First-principles data

crystal	case	theory	remark	E − E_rutile [meV per formula unit]
8-formula-unit anatase TiO2 cell containing 2 Al_Ti and 2 Cl_O	most favorable arrangement found, no external stress	PBEsol	the same calculation in r2SCAN+rVV10 missed its lab check; these methods wrongly put other TiO2 phases below rutile	-18.4
Te-doped brookite TiO2 (3 Te on Ti sites per 8 f.u.)	disorder modeled by one quasirandom supercell at zero stress	PBEsol	the same calculation in r2SCAN+rVV10 missed its lab check; these methods wrongly put other TiO2 phases below rutile; the brookite cell's phonons weren't tested	-73.2
TiO2 (anatase, 8 f.u.) with Ti partially replaced by 4 In and 4 Sb	most favorable arrangement found, no external stress	r²SCAN+rVV10	this method missed its lab check; these methods wrongly put other TiO2 phases below rutile	277.8
TiO2 in the anatase structure with Ti-site substitution of 1 Sn per 16 f.u.	under stress-free conditions	r²SCAN+rVV10	this method missed its lab check; these methods wrongly put other TiO2 phases below rutile	13.9
TiO2 in the anatase structure with Ti-site substitution of 3 Sn per 8 f.u.	disorder modeled by one quasirandom supercell at zero stress	LDA	the same calculation in r2SCAN+rVV10 missed its lab check; these methods wrongly put other TiO2 phases below rutile	54.9
TiO2 (anatase, 8 f.u.) with Ti partially replaced by 1 Sc and 1 V	most favorable arrangement found, no external stress	HSE06 on r²SCAN+rVV10 geometries	the same calculation in r2SCAN+rVV10 missed its lab check; these methods wrongly put other TiO2 phases below rutile	-54.2
Sn-doped brookite TiO2 (5 Sn on Ti sites per 8 f.u.)	disorder modeled by one quasirandom supercell at zero stress	LDA	the same calculation in r2SCAN+rVV10 missed its lab check; these methods wrongly put other TiO2 phases below rutile; the brookite cell's phonons weren't tested	93.5
anatase TiO2 with 1 Bi for Ti and 1 F for O in 8 formula units	lowest arrangement found, stress-free	PBEsol	the same calculation in r2SCAN+rVV10 missed its lab check; these methods wrongly put other TiO2 phases below rutile	-76.2
α-PbO2-type TiO2 with 1 Mg and 2 Ta both substituting for Ti per 16 formula units	most favorable arrangement found, no external stress	PBEsol	the same calculation in r2SCAN+rVV10 missed its lab check; the rutile cell can't hold a distortion that may lower it; these methods wrongly put other TiO2 phases below rutile; the α-PbO2-type cell's phonons weren't tested	-19.5
α-PbO2-type TiO2 with 1 Bi and 1 Ta both substituting for Ti per 8 formula units	most favorable arrangement found, no external stress	r²SCAN+rVV10	this method missed its lab check; the α-PbO2-type cell is partly reconstructed; these methods wrongly put other TiO2 phases below rutile; the α-PbO2-type cell's phonons weren't tested	-95.3
Zr-doped brookite TiO2 (6 Zr on Ti sites per 8 f.u.)	disorder modeled by one quasirandom supercell at zero stress	r²SCAN+rVV10	this method missed its lab check; the brookite cell is probably only metastable; these methods wrongly put other TiO2 phases below rutile; the brookite cell's phonons weren't tested	-5.3
α-PbO2-type TiO2 with 2 Zn for Ti and 2 O vacancies in 8 formula units	lowest arrangement found, stress-free	PBEsol	the same calculation in r2SCAN+rVV10 missed its lab check; the rutile cell is probably only metastable; the α-PbO2-type cell is probably only metastable; the α-PbO2-type cell is partly reconstructed; these methods wrongly put other TiO2 phases below rutile; the α-PbO2-type cell's phonons weren't tested	-122.1
TiO2 in the anatase structure with Ti-site substitution of 1 C per 8 f.u.	under stress-free conditions	r²SCAN+rVV10	this method missed its lab check; these methods wrongly put other TiO2 phases below rutile	66.8
barium-doped TiO2 anatase with interstitial hydrogen (1 Ba in place of Ti and 2 H_int in 16 formula units)	most favorable arrangement found, no external stress	PBEsol	the same calculation in r2SCAN+rVV10 missed its lab check; the rutile cell is partly reconstructed; the rutile cell can't hold a distortion that may lower it; these methods wrongly put other TiO2 phases below rutile	-105.5
TiO2:Ta (anatase, 4 Ta in place of Ti plus 1 vacant Ti site per 16 f.u.)	most favorable arrangement found, no external stress	PBEsol	the same calculation in r2SCAN+rVV10 missed its lab check; the rutile cell can't hold a distortion that may lower it; these methods wrongly put other TiO2 phases below rutile	-29.3
TiO2 (anatase, 8 f.u.) with Ti partially replaced by 1 Sc and 1 Ta	most favorable arrangement found, no external stress	r²SCAN+rVV10	this method missed its lab check; these methods wrongly put other TiO2 phases below rutile	-1.6